Simulation summary

Calculations on BaS4Sc4Se4Sr (C222) with PBEsol (remark: doubtful: the cell and its end members may not have kept one structure) yield an excess enthalpy over a mechanical mixture of Cccm BaSc2S2Se2 and Cccm SrSc2S2Se2 of -0.777 meV atom⁻¹.